[r2SCAN] Ba2AgZn4Ga3 [#115]: average atomic basin volume of barium from Bader analysis = 26.3 Å³, average atomic basin volume of silver from Bader analysis = 23.1 Å³, average atomic basin volume of zinc from Bader analysis = 19.4 Å³, average atomic basin volume of gallium from Bader analysis = 22.9 Å³
[r2SCAN] Ba2Pt4SnAs3 [#115]: average volume per atom = 21.8 Å³ per atom
[r2SCAN] HfNiCuAl [#186]: dip position in the reflection spectrum = 710 nm, reflectivity at the dip = 34 %
[r2SCAN] Dy3Se4 [#220]: average volume per atom = 23.1 Å³ per atom
[r2SCAN+rVV10] C6H8N2O3 [#2]: heat of formation = -0.37 eV per atom
[r2SCAN] Ba2Rh2In [#71]: shortest Rh–Rh distance = 2.73 angstrom, Rh–In nearest-neighbor distance = 2.76 angstrom, Ba–Rh nearest-neighbor distance = 3.25 angstrom
[r2SCAN] La5Rh2Sn [#140], Mössbauer signal from 119Sn nuclei: δ_IS (Sn, rel. to CaSnO3 or SnO2) = 1.82 mm/s, Sn Mössbauer ΔE_Q = 0.28 mm/s, EFG V_zz (Sn) = -3.41 ×10²¹ V/m², η_Q(Sn) = 0.00
[r2SCAN+rVV10] Ra5GeBr5 [#12]: Fermi-level DOS projected onto Ra 6d orbitals (per eV per Ra atom) = 0.62, Fermi-level DOS projected onto Ge 4s orbitals (per eV per Ge atom) = 0.019, Fermi-level DOS projected onto Ge 4p orbitals (per eV per Ge atom) = 0.072, Fermi-level DOS projected onto Br 4p orbitals (per eV per Br atom) = 0.021